DFT results

1. a-Al2O3 (7.2 OH/nm²), reaction O-H* + AlMe2(OiPr) → O-AlMe(OiPr)* + CH4 (AlMe2(OiPr) = isopropoxodimethylaluminium), 1.11 nm² surface unit cell: r2SCAN+rVV10 (remark: one patch of a glass that a learned potential made; the slab has a lower form) length of the new Al-O bond in the product 1.85 Å
2. methylated a-SiO2 (SiOCH model) with 2.8 Si-CH3 and 1.4 OH per nm², reaction O-H* + AlCl3 → O-AlCl2* + HCl, 1.45 nm² surface unit cell: r2SCAN+rVV10 (remark: one patch of a glass that a learned potential made; the slab may have a lower form) length of the new Al-O bond in the product 1.67 Å